tetragonal erbium phosphate (I4_1/amd, No. 141) was studied in r2SCAN, where its avg. on-site spring constant k of Er equals 267 N/m, its avg. on-site spring constant k of P equals 1017 N/m and its avg. on-site spring constant k of O equals 349 N/m.

Within r²SCAN+U, orthorhombic SrV10O15 (Cmce, No. 64) is found to have an avg. on-site spring constant k of Sr of 31 N/m, an avg. on-site spring constant k of V of 296 N/m and an avg. on-site spring constant k of O of 208 N/m.

orthorhombic CuScSnS4 (Imma, No. 74) was studied in r2SCAN, where its avg. on-site spring constant k of Cu equals 56 N/m, its avg. on-site spring constant k of Sc equals 132 N/m, its avg. on-site spring constant k of Sn equals 156 N/m and its avg. on-site spring constant k of S equals 127 N/m.

Within r2SCAN, cubic AgZnCr4S8 (F-43m, No. 216) is found to have an avg. on-site spring constant k of Ag of 91 N/m, an avg. on-site spring constant k of Zn of 92 N/m, an avg. on-site spring constant k of Cr of 162 N/m and an avg. on-site spring constant k of S of 144 N/m.